Within r2SCAN, O vacancy with added S near the amorphous HfO2/amorphous SiO2 interface (depth in a-HfO2 = 0.3 Å, relative to interface 1) (remark: one site in one model; a metastable level in HSE06; the glass itself may hold the carrier; the same calculation in HSE06 missed its lab check) is found to have a thermodynamic transition level ε(+1/0) relative to the valence band maximum of amorphous HfO2 of 0.19 eV. N on O's site near the interface of amorphous HfO2 on amorphous InGaZn4O7 (0.5 Å into the amorphous InGaZn4O7 from interface 1) was studied in HISS (remark: one site in one model; the defect moves or rebonds away from this site; its depth differs with its charge; the same calculation in HSE06 missed its lab check), where its thermodynamic transition level ε(+5/+3) relative to the valence band maximum of amorphous InGaZn4O7 equals 1.99 eV. Within ωB97M-V/SMD//B3LYP-D4, Si–Si bond oxidation in SiH2(SiH3)-SiH3 (Si cluster model) by aqueous HO2⁻ (with 6 extra water molecules treated explicitly, 1 mol L⁻¹ etchant, oxidation via a multistep mechanism) (remark: this method missed its lab check) is found to have a reactant-complex free energy at 25 °C, referenced to the free reactants of 31.3 kJ mol⁻¹, a ΔG_TS1 relative to the sum of the isolated reactants (Si–O bond making, T = 25 °C) of 34.1 kJ mol⁻¹, a relative Gibbs energy of the intermediate (bond unbroken, 25 °C, separated reactants = 0) of 22.5 kJ mol⁻¹, a ΔG(isolated reactants → TS2) at 25 °C (Si-O forms while Si-Si and O-O break in TS2) of 58.1 kJ mol⁻¹ and a G_rel of the product complex (25 °C, reference: infinitely separated reactants) of -491.3 kJ mol⁻¹. Within LAK on r2SCAN geometries, MgZnO2, Pmc2₁ phase, with 12.5% of Zn replaced by Sb (2.6 × 10^21 cm^-3) (ordered (non-random) alloy, ordered array of neutral dopants, undoped-host r2SCAN cell, site point group Cs, SOC off) (remark: not checked against measurements; the host is distorted throughout the cell; another form is close in energy, and other methods may prefer it) is found to have a computed ε̄_p(maj) − EV of the in-gap Sb p level, majority spin of 3.01 eV, a computed minimum energy of the majority-spin Sb p impurity band in the band gap, measured from the valence-band edge of 2.76 eV, a computed top of the majority-spin Sb p impurity band in the band gap, measured from the valence band maximum of 3.15 eV, an occupied fraction of the majority-spin Sb p-derived defect level in the energy gap of 100 % and a fraction on the antimony atom of the majority-spin Sb p level in the gap of 50 %. An O atom (neighbours Ga at 1.77 Å (which has 3 O), Zn at 1.98 Å (4 O), In at 2.10 Å (5 O); 3.03 Å from the defect) at an O vacancy (charge 0; the missing O was bonded to 1 In and 2 Ga; nearest metals Ga at 1.6 Å, In at 1.9 Å, Ga at 2.4 Å, Zn at 2.8 Å and In at 3.6 Å) in amorphous In-Ga-Zn-O (In:Ga:Zn = 1:2:1) was studied in HSE06 on r2SCAN geometries (remark: such values missed their lab check; a learned potential made the glass), where its ¹⁷O quadrupolar coupling constant C_Q equals 6.13 MHz and its electric field gradient asymmetry parameter equals 0.61. tetragonal (P42/nmc) Hf0.25Zr0.75O2 with Ba on 3.12% of the cation sites and compensating vacancies on 1.56% of the O sites (stress-free, one quasi-random Zr24Hf7BaO63 cell) was studied in LDA (remark: the same calculation in r2SCAN+rVV10 missed its lab check; the tetragonal cell is distorted, and is tetragonal only on average), where its ⟨ε^S⟩, static relative permittivity equals 36.0, its ε_min^S (static, smallest principal value) equals 26.8, its intermediate principal static dielectric constant at constant strain equals 37.4 and its highest principal component of the static clamped-strain permittivity equals 43.7. The reaction O-Zr(NEtMe)3* → O-Zr(NEtMe)(NMeCHMe)* + HNEtMe (hydrogen transfer between ligands; following O-H* + Zr(NEtMe)4 → O-Zr(NEtMe)3* + HNEtMe; the grafted Zr is bonded to one O and one OH of the surface) on OH-terminated α-cristobalite SiO2(101) with 4.9 OH nm⁻² as single silanols (1.63 nm² surface cell) was studied in HSE06-D3(BJ)//r2SCAN+rVV10 (remark: not checked against measurements), where its activation energy equals 1.34 eV. Within PBEsol, the band of the antisymmetric C-H stretch of CH3 bonded to Al (2 modes per cell) at the reacting site after the step AlMe3 → AlMe2* + Me* on Ru(0001) covered by a quarter monolayer of hcp-hollow O in a (2×2) structure (1.0 nm² supercell) (remark: such values missed their lab check in r2SCAN+rVV10; the product may have lower forms) is found to have an intensity-weighted ⟨ν̃_harm⟩ of 3037 cm⁻¹. An O atom (neighbours Ga at 1.80 Å (which has 3 O), In at 2.10 Å (6 O), In at 2.24 Å (7 O); 2.86 Å from the defect) at an O vacancy with one H 2.4 Å away (charge 0; as H on metal; the missing O was bonded to 2 In and 1 Ga; the metals nearest to the vacant site are Ga at 1.7 Å, In at 2.0 Å, In at 2.6 Å, In at 3.1 Å and Ga at 3.5 Å) in amorphous In-Ga oxide (In:Ga = 1:2) was studied in HSE06 on r2SCAN geometries (remark: not checked against measurements; a learned potential made the glass; this form is never the stable one in HSE06), where its ¹⁷O isotropic hyperfine coupling constant equals -49.5 MHz, its principal ¹⁷O hyperfine coupling constant of smallest magnitude equals -38.9 MHz, its intermediate-magnitude principal value of the ¹⁷O hyperfine tensor equals -39.2 MHz and its principal ¹⁷O HFCC (largest in magnitude) equals -70.5 MHz. Within r2SCAN+rVV10//rev-vdW-DF2, Mo(CH2CHCHCH2)3 on Mo(110) with 11.4 preadsorbed H atoms per nm² (1.75 nm² surface supercell) (remark: the same calculation in rev-vdW-DF2 missed its lab check on clean surfaces; an adsorbed state may be short-lived) is found to have a change in E_ads with respect to the pristine surface (positive = less strongly bound) of 3.67 eV. Within r2SCAN+rVV10//rev-vdW-DF2, Ni(CO)3 adsorbed on the Ni(111) surface (remark: the same calculation in rev-vdW-DF2 missed its lab check; some starts fell apart, so it may be short-lived) is found to have a formation energy w.r.t. Ni(s) + CH4(g) + H2O(g) + H2(g) of 4.08 eV. A C atom occupying an O lattice site adjacent to a C atom occupying an O lattice site in HfZrO4 (HZO) (Pc) (polar orthorhombic phase, Hf and Zr in alternate (001) planes, charge -1, spin 1/2, on the O site with 2 Hf and 2 Zr at a mean 2.19 Å and the O site with 2 Hf and 2 Zr at a mean 2.19 Å, about C1 symmetry, nucleus: Hf with 6 O at 2.05 to 2.26 Å and 1 C at 2.33 Å, 3.57 Å from the atom with the most spin) was studied in DD-PBE0 on HSE06 geometries (remark: hardly checked against measurements for such a metal; this charge is never the stable one; the orbital term is left out, and may be large; the isotropic part lacks core polarization), where its isotropic hyperfine coupling constant of ¹⁷⁷Hf equals 70.3 MHz and its axial part (A∥ − A_iso)/2 of the ¹⁷⁷Hf hyperfine tensor equals 4.00 MHz. Within r2SCAN, a Ca atom occupying an Al lattice site adjacent to a Ge atom occupying an Al lattice site in AlN (aluminum nitride) (q = 0) is found to have a net atomic charge from Bader analysis for one N atom 1.3 Å from the center of the defect of -2.05 e, a net atomic charge from Bader analysis for one N atom 2.4 Å from the center of the defect of -2.15 e, a net atomic charge from Bader analysis for one N atom 2.5 Å from the center of the defect of -2.15 e, a mean Bader charge on 2 N atoms at 2.7 Å from the defect centre of -2.33 e, a net atomic charge from Bader analysis for one N atom 3.3 Å from the center of the defect of -2.15 e and a net atomic charge from Bader analysis for one N atom 3.4 Å from the center of the defect of -2.41 e. An O atom occupying a C lattice site adjacent to a Sc atom occupying a Si lattice site in 4H-silicon carbide (ground-state structure at each charge state q) was studied in r2SCAN (remark: not checked against measurements), where its lowest principal elastic dipole moment at charge 0 (positive sign: defect expands the lattice) equals 7.6 eV, its intermediate principal elastic dipole component, charge 0 (sign convention: positive = expansive) equals 10.2 eV and its maximum eigenvalue of the elastic dipole tensor Pij for q = 0 (positive = expansive) equals 24.2 eV. Within RPBE, diffusion of the interstitial N along the (103)[010] symmetric tilt grain boundary in C11b WSi2 (remark: not checked against measurements) is found to have an activation energy for migration along [010] of 0.78 eV, an activation energy for migration along [-301] of 1.89 eV, a lowest activation energy for migration along the boundary minus that in the bulk of -0.03 eV and a migration barrier in the easiest direction minus the bulk's, plus the segregation energy of -1.32 eV. Within r2SCAN+rVV10, the etch step F(g) → F (on the site's own Ge), with the surface's Ge-Si and Ge-F parted, and Si-F formed (the first reaction of F• near the Ge-Si back bond of (*Si)GeF3; once the site has reacted with 2 F2) on Si0.5Ge0.5(100)-(2×1), with one F on each dimer atom (at a site where one Ge atom starts bonded to F at 1.70, F at 1.75, F at 1.75, F at 2.28, Si at 2.37 Å, 1.22 nm² cell) (remark: not checked against measurements; one random arrangement of the alloy) is found to have a reaction energy with the separated reactants as the zero of energy of -3.74 eV. the Co_Al substitution at the CSL Σ7 (321)[-111] symmetric tilt boundary in NiAl (CsCl structure) (area per solute atom of 0.92 nm²) was studied in r2SCAN (remark: not checked against measurements), where its effect of solute on work of separation, per solute atom, Rice-Wang (positive = cohesion-enhancing, negative = embrittling), without solute rearrangement to other surface sites equals 0.46 eV, its ΔW_sep per unit area, no solute redistribution after cleavage equals 0.08 J/m2 and its free-surface segregation energy ΔE_seg^FS in NiAl, relative to the solute on a substitutional bulk site, with the solute where cleavage leaves it (negative = segregation favored) equals 0.16 eV. an extra Sb atom in amorphous Ru80P20 (relaxed from the largest voids, mean over sites) was studied in PBEsol on r2SCAN geometries (remark: not checked against measurements; a learned potential made the glass; other atoms move most in some hops), where its E_sol at the saddle point of the easiest hop, referenced to bulk Sb equals 2.46 eV. An F atom (bonded to Si, and to Hf of the surface) of intact adsorbed SiF4 on hydroxylated monoclinic HfO2(001), with 7.6 bridging OH per nm² (coverage 0.95 per nm²) was studied in r2SCAN ΔSCF on r2SCAN+rVV10 geometries (remark: not checked against measurements), where its F 1s XPS chemical shift referenced to the F atom bonded to Si in the free SiF4 molecule equals -3.88 eV, its initial-state contribution to the F 1s core-level shift relative to F bonded to Si in gas-phase SiF4 equals -1.56 eV and its final-state relaxation contribution to the F 1s chemical shift from fluorine bonded to silicon in the free SiF4 molecule equals -2.32 eV. Within r2SCAN, Ga_In at the In core of the 30° Shockley partial dislocation in InP (indium(III) phosphide) (F-43m) (Burgers vector 1/6⟨112⟩, line along ⟨110⟩, glide plane (111), core structure: glide set, with its core atoms paired along the line, one defect per 16.7 Å of line) is found to have a shortest bond length of Ga at the dislocation core in the 0 charge state of 2.37 angstrom, a Loewdin partial charge of the gallium atom at the dislocation core, for overall defect charge 0 of 0.14 e, a lowest-energy site to core center distance (q = 0) of 4.3 angstrom and an excess Voronoi volume, in the undecorated dislocation core, of the lowest-energy site for defect charge 0 of -4.1 %. An In atom (bonded to 5 O; 3.79 Å from the defect) at interstitial H (charge -1; as H on metal; nearest metals Ga at 1.5 Å, Ga at 1.7 Å, Ga at 2.9 Å, In at 3.0 Å and In at 3.3 Å) in amorphous indium gallium oxide with an atomic In:Ga ratio of 1:1 was studied in r2SCAN (remark: not checked against measurements; a learned potential made the glass; usually not the lowest form at this charge; without the cell's charged background, about 0.2 eV higher per unit of positive charge; with the core hole its sign may differ), where its initial-state In 1s core-level binding energy shift relative to the In average in the defect-free film equals 0.36 eV and its In 1s binding energy shift without final-state effects, relative to the same atom in the absence of the defect equals -0.01 eV. A Ga atom (with a share of the trapped electrons; neighbours O at 1.81, 1.88 and 1.89 Å; nearest metal Zn at 2.70 Å; 3.35 Å from the defect) at interstitial H (charge -1; as a hydroxyl; nearest metals Zn at 2.2 Å, Zn at 2.4 Å, Zn at 2.5 Å, In at 3.0 Å and In at 3.1 Å) in amorphous In-Ga-Zn-O (In:Ga:Zn = 3:2:1) was studied in r2SCAN (remark: a learned potential made the glass; the structure isn't a minimum in HSE06; it may ionize in a larger cell; metals trap two of the electrons, and in HSE06 such forms are almost never as stable as charge +1), where its s-electron gain inside the atomic sphere vs. the same atom with no defect equals 0.05. Within harmonic transition-state theory on rev-vdW-DF2, the reaction Ru(acac)2(CO)2* → Ru(acac)2(CO)* + CO* on Al/Ru-terminated RuAl(110) (acac: acetylacetonate) (remark: this method missed its lab check on barriers) is found to have a lg(k_fwd/s⁻¹) at 200 °C of 8.2, a lg(k_fwd/s⁻¹) at 300 °C of 9.2, a lg(k_fwd/s⁻¹) at 400 °C of 9.9, a log10 of the reverse rate coefficient in s⁻¹ per surface site at 300 °C, for unit coverages of the reacting species of -3.9 and a reactive sticking coefficient at 300 °C (log10) of 0.0. a ferroelectric Pca2_1 ZrO2(001) film sandwiched between Ti-terminated TiN(111) electrodes under short-circuit conditions (8 cation planes thick, rock-salt TiN strained to fit the film, abrupt single-domain model, polarization counted from cubic fluorite, with 1/2 H added for each outermost cation at its top interface, polarized toward the top interface) was studied in RPBE on r2SCAN+rVV10 geometries (remark: not checked against measurements; includes any change in the interface's reconstruction), where its interface hydrogenation energy with respect to the stoichiometric interface and H2 at 0 K, with no corrections applied equals -0.65 eV per H added.